First-principles data

[HISS] monoclinic ZrO2 (P2_1/c, no. 14), silver dopant on a zirconium site, net spin 0 μB at charge +1 and 1 μB at charge 0 (remark: the same atoms are lower as another defect; the spin is unsure; one charge is never the lowest (negative U); such values missed their lab check): relaxation energy (charge 0, from the geometry of charge +1) = 1.34 eV
[HSE06] monoclinic HfO2, complex of an oxygen vacancy defect and an aluminum dopant on a hafnium site, on the O site with 3 Hf neighbours at a mean 2.08 Å, net spin 0 μB at charge +1 and 1 μB at charge 0 (remark: such values missed their lab check): relaxation energy (charge +1, from the geometry of charge 0) = 1.19 eV, Huang Rhys factor (charge +1, from the geometry of charge 0) = 38, effective phonon energy (charge +1, along the +1/0 configuration coordinate) = 26 meV, relaxation energy (charge 0, from the geometry of charge +1) = 1.14 eV, Huang Rhys factor (charge 0, from the geometry of charge +1) = 37, effective phonon energy (charge 0, along the +1/0 configuration coordinate) = 26 meV
[HISS] quartz (SiO2) (P3_221, no. 154), complex of the hydrogen interstitial and a tin dopant on a silicon site, net spin 1 μB at charge 0 and 0 μB at charge -1 (remark: it has rearranged away from the named sites; such values missed their lab check): relaxation energy (charge 0, from the geometry of charge -1) = 1.53 eV, Huang Rhys factor (charge 0, from the geometry of charge -1) = 45, effective phonon energy (charge 0, along the 0/-1 configuration coordinate) = 29 meV, relaxation energy (charge -1, from the geometry of charge 0) = 1.96 eV, Huang Rhys factor (charge -1, from the geometry of charge 0) = 58, effective phonon energy (charge -1, along the 0/-1 configuration coordinate) = 30 meV
[HISS] beta-Ga2O3 (C2/m, no. 12), complex of an oxygen vacancy defect and an aluminum dopant on a gallium site, on the Ga site with 6 O neighbours at a mean 2.00 Å and the O site with 4 Ga neighbours at a mean 2.01 Å, net spin 0 μB at charge +2 and 1 μB at charge +1, in a metastable form at charge +1 (remark: one charge is never the lowest (negative U); it has rearranged away from the named sites; the pair isn't bound at some charges; from an extrapolated curve; such values missed their lab check): relaxation energy (charge +1, from the geometry of charge +2) = 1.00 eV, Huang Rhys factor (charge +1, from the geometry of charge +2) = 31